Computed values

Ac5Te7 (C2/m), (20-3) surface; r²SCAN+rVV10; work function: 3.69 eV
AlMnPt2 (I4/mmm, tetragonal), (1 1 2)-oriented surface; r2SCAN meta-GGA; work function: 4.80 eV